DFT results

| Crystal | Symmetry | System | Theory | Remark | Result |
|---|---|---|---|---|---|
| CaSrNCl | R3m, No. 160 | - | r²SCAN | - | enthalpy of formation -1.75 eV per atom |
| CoTiSi | P4/nmm, No. 129 | P = 5 GPa | r²SCAN | - | V/N 12.8 A^3/atom |
| MoSnS4 | Cm, No. 8 | biaxially strained by +4.5% in the (100) plane, cell otherwise fixed | TM | - | electronic DOS in a window of about ±0.2 eV centered on the Fermi energy 0.363 states/eV per atom |
| HgCdMn2S3Se | Pm, No. 6 | - | r²SCAN | not the ground state | V/N 24.6 A^3/atom |
| TiGe2 | P6222, No. 180 | - | r²SCAN | - | electronic DOS in a window of about ±0.2 eV centered on the Fermi energy 0.422 states/eV per atom |
| AlCu2Rh | I4/mmm, No. 139 | - | MACE-MPA-0 (machine-learned potential) | without LO-TO splitting | top zone-centre optical mode 281 1/cm |
| Ir2ZrSSe5 | Cm, No. 8 | - | optB86b-vdW | - | electronic DOS in a window of about ±0.2 eV centered on the Fermi energy 0.475 states/eV per atom |
| NiSnSb | F-43m, No. 216 | - | GGA-PBEsol | - | minimum optical phonon frequency ω_min at the Γ point (imaginary modes negative) 125.6 1/cm |
| dry ice (CO2) | - | - | vdW-DF2 | - | calculated minimum direct band gap 6.438 eV |
| Ge3TaC | Pm-3m, No. 221 | - | PET-MAD-S 1.6 (machine-learned potential) | - | maximum zone-centre vibrational frequency of the computational cell 320.1 1/cm |
| Tl3Ca3Se2SCl3 | Cm, No. 8 | - | r2SCAN+rVV10 | - | mass density 4.972 g cm⁻³; mean nearest-neighbour distance 2.857 Å; lattice parameter along the a axis 7.126 Å; b-axis lattice constant 12.34 Å; unit cell dimension c 8.177 Å; lattice angle β of the conventional cell 106.9 deg |
| Au2WS4 | I-42m | - | DFT-LDA | - | enthalpy of formation -0.30 eV per atom |
| BiTlSe2 | R3m, No. 160 | - | DFT-LDA | - | V/N 28.0 A^3/atom |
| In2CoY | Cmcm, No. 63 | - | AM05 | - | electronic DOS in a window of about ±0.4 eV centered on the Fermi energy 0.843 states/eV per atom |
| WCs2O2F4 | C2/m, No. 12 | - | r²SCAN | - | ε_∞ (isotropic average) 2.598; long-wavelength index of refraction (isotropic average) 1.612 |
| HfSn2SiO8 | Imm2, No. 44 | - | GW (G0W0 from r2SCAN) | - | calculated minimum direct band gap 4.199 eV |
| Lu3MgO | Pm-3m, No. 221 | - | HISS | - | minimum optical phonon frequency ω_min at the Γ point (imaginary modes negative) 103.9 1/cm |
| YTaAs | I4/mmm | +1.5% biaxial strain in the (001) plane | HSEsol | - | V/N 20.2 A^3/atom |
| RuO4 | I-42m, No. 121 | - | HSE06+D3 | - | V/N 16.7 A^3/atom |
| AlGa3N2P2 | R3m, No. 160 | - | r²SCAN | without LO-TO splitting | top zone-centre optical mode 694 1/cm |
| InGaPBi | P2221, No. 17 | - | r²SCAN | - | enthalpy of formation -0.13 eV per atom |
| WZrSe2Te2 | P3m1, No. 156 | - | optB88-vdW | - | enthalpy of formation -0.56 eV per atom |
| BaScPt2Zn | I-4m2 | - | GGA-PBEsol | - | V/N 21.6 A^3/atom |
| Y10PN | P2/m, No. 10 | under biaxial strain of +3% in the (001) plane | GGA-PBEsol | - | minimum optical phonon frequency ω_min at the Γ point (imaginary modes negative) 35.70 1/cm |